Simulation summary

NaS2TlZn (space group C2/m); PET-OMAD-S+D3(BJ) (machine-learned potential); shear modulus (Hill average) 13.89 GPa; Young's modulus (Hill average) 37.17 GPa; Poisson's ratio (Hill average) 0.338; longitudinal speed of sound in a polycrystal 3.227 km/s; transverse speed of sound in a polycrystal 1.596 km/s; elastic Debye temperature 191.1 K